{"formula": "hafnium zirconium titanium nitride (Hf3Zr4TiN8)", "sg": "P3m1", "case": "C at the N position (site 2 of 8), dopant: C, 12.5%", "xc": "HISS", "density of states within about 0.4 eV of the Fermi level [states/eV per atom]": 0.173}
{"formula": "In2GaPAs2", "sg": "Pm", "xc": "DFT (r2SCAN)", "density [g/cm³]": 5.197, "mean distance to the nearest neighbour [Å]": 2.496, "lattice constant a [Å]": 7.223, "lattice constant b [Å]": 4.166, "lattice constant c [Å]": 10.20, "β of the conventional cell [°]": 90.24}
{"formula": "LaY3Ru4Pb4Si4", "sg": "Cm", "xc": "PET-OMat-S (machine-learned potential)", "bulk modulus [GPa]": 90}
{"formula": "rock-salt ScS", "sg": "Fm-3m", "xc": "M06-SX", "density of states within about 0.4 eV of the Fermi level [states/eV per atom]": 0.401}
{"formula": "WMoGe4", "sg": "Cmmm", "case": "(010) surface, 12.3 Å film", "xc": "DFT (r2SCAN)", "surface energy [J/m2]": 1.61}
{"formula": "Lu2C3N6", "sg": "R32", "xc": "PET-OMAD-S (machine-learned potential)", "shear modulus (Hill average) [GPa]": 27.60, "Young's modulus (Hill average) [GPa]": 74.54, "elastic constant C11 [GPa]": 84.76, "elastic constant C12 [GPa]": 52.62, "elastic constant C13 [GPa]": 75.58, "elastic constant C33 [GPa]": 300.2}
{"formula": "intermetallic Ti2CrIr", "sg": "P4/mmm", "case": "Mn at the Cr position, dopant: Mn, 25%", "xc": "WC", "density of states within about 0.4 eV of the Fermi level [states/eV per atom]": 0.743, "spin polarisation near the Fermi level [%]": -12.65}
{"formula": "indium gold antimonide (InAuSb2)", "sg": "P3m1", "case": "(11-20) facet, 6.4 Å thick film", "xc": "PBEsol+D3(BJ)", "remark": "doubtful: it includes the strain energy of another functional's geometry", "surface energy [J/m2]": 0.54}
{"formula": "intermetallic V12MnAl3", "sg": "Pmmm", "case": "neutral Al monovacancy (site 1 of 2), supercell size: 32 atoms", "xc": "DFT (r2SCAN)", "mean outward shift of the defect site's first shell of neighbours [Å]": 0.003, "largest shift of a host atom [Å]": 0.045}
{"formula": "intermetallic CaY2Cu2Al7", "sg": "C2/m", "case": "neutral Y monovacancy, supercell size: 36 atoms", "xc": "HSEsol", "density of states within about 0.4 eV of the Fermi level [states/eV per atom]": 0.323}
{"formula": "La3Sn4Bi", "sg": "I4/mcm", "case": "neutral Sn-on-Bi antisite, 32-atom cell", "xc": "HSE03", "density of states within about 0.4 eV of the Fermi level [states/eV per atom]": 0.480}
{"formula": "plutonium boride (PuB12)", "sg": "Fm-3m", "case": "(001) facet, 3.7 Å thick film", "xc": "PBEsol+SOC", "density of states within about 0.2 eV of the Fermi level [states/eV per atom]": 0.652, "largest spin moment on one atom [μB]": 4.221, "largest orbital moment on one atom, in size [μB]": 1.633}
{"formula": "hafnium cobalt silicide (Hf2Co12Si7)", "sg": "P-6", "xc": "DFT (r2SCAN)", "lattice constant a [Å]": 8.955, "lattice constant c [Å]": 3.540}
{"formula": "monoclinic WP2", "case": "S at the P position (8-fold site), site fraction 1/24", "xc": "r2SCAN+SOC", "density of states within about 0.4 eV of the Fermi level [states/eV per atom]": 0.298}
{"formula": "Ga3VO7", "sg": "R3m", "case": "Cd substituting for Ga, 1 in 9", "xc": "DFT (r2SCAN)", "net spin moment of the cell [μB]": 0.999, "largest spin moment on one atom [μB]": 0.232}
{"formula": "zirconium aluminum gallium phosphide (Zr6AlGaP)", "sg": "P-6", "xc": "DFT (PBEsol)", "volume [Å³/atom]": 19.6}
{"formula": "CdZn3S2Se2(010) surface", "sg": "Cm", "case": "5.9 Å thick film", "xc": "SOGGA", "electron affinity [eV]": 3.81}
{"formula": "Ca2ZrO4", "sg": "Pbam", "xc": "WC", "hole mass (harmonic mean over directions) [m_e]": 1.624}
{"formula": "intermetallic BaFeAl3", "sg": "Pm-3m", "case": "neutral antisite Al on the Fe sublattice, supercell size: 35 atoms", "xc": "hybrid DFT (HSE06)", "density of states within about 0.4 eV of the Fermi level [states/eV per atom]": 0.239}
{"formula": "intermetallic TiPdPb", "sg": "F-43m", "case": "Al at the Pb position, site fraction 1/8", "xc": "DFT (PBEsol)", "remark": "doubtful", "net spin moment of the cell [μB]": 0.358, "largest spin moment on one atom [μB]": 0.048}
{"formula": "BiSF", "sg": "Pnma", "case": "neutral H interstitial, 24-site supercell, all Δμ = 0 relative to the elemental phases", "xc": "r2SCAN+D3(BJ)-ATM", "formation energy [eV]": 1.56}
{"formula": "NbMo3W2CN5", "sg": "Pm", "xc": "DFT (r2SCAN)", "mean distance from W to its 6 nearest neighbours [Å]": 2.171, "mean distance from Mo to its 6 nearest neighbours [Å]": 2.199}
{"formula": "TaW2Mo2", "sg": "R-3m", "case": "(0001) surface, 9.1 Å film", "xc": "OFR2", "density of states within about 0.2 eV of the Fermi level [states/eV per atom]": 0.862}
{"formula": "ZnAlAsSe", "sg": "R3m", "xc": "hybrid DFT (HSE06)", "calculated smallest direct gap [eV]": 2.383}
{"formula": "strontium copper platinum germanide (SrCuPtGe2)", "sg": "I-4m2", "case": "(100) facet, 8.6 Å thick film", "xc": "HISS", "remark": "doubtful: it includes the strain energy of another functional's geometry", "surface energy [J/m2]": 0.92}
{"formula": "intermetallic Hf2NiAg3(110) surface", "sg": "P4mm", "case": "4.8 Å thick film", "xc": "AM05", "net magnetic moment [μB/atom]": 0.00}
{"formula": "FeSeO4(100) surface", "sg": "Pmn21", "case": "11.9 Å thick film", "xc": "DFT (PBEsol)", "remark": "not the ground state", "work function [eV]": 5.64}
{"formula": "intermetallic Zr2FeIn", "case": "slab cut parallel to the (110) plane, thickness ≈ 9 Å, indices referred to the ordered cell", "xc": "hybrid DFT (HSE06)", "remark": "doubtful", "work function [eV]": 4.01}
{"formula": "Mg3HgO2S2", "sg": "C2", "xc": "hybrid DFT (HSE06)", "hole mass (harmonic mean over directions) [m_e]": 3.063, "energy of mixing from Hg2OS and Mg2OS in the I-42d structure [meV/atom]": -22.79}
{"formula": "rubidium silver rhodium chloride (Rb2AgRhCl6)", "sg": "P-3m1", "case": "(10-10) facet, 12.0 Å thick film", "xc": "DFT (PBEsol)", "ionization energy [eV]": 4.84}
{"formula": "calcium iridium oxide (CaIrO4)", "sg": "C2/c", "xc": "optPBE-vdW", "volume [Å³/atom]": 14.3}
{"formula": "CrB-type MnB", "xc": "DFT-LDA", "density of states within about 0.2 eV of the Fermi level [states/eV per atom]": 0.452, "mean Fermi velocity [10⁵ m/s]": 3.107, "spin polarisation near the Fermi level [%]": 7.99, "largest spin moment on one atom [μB]": 1.994}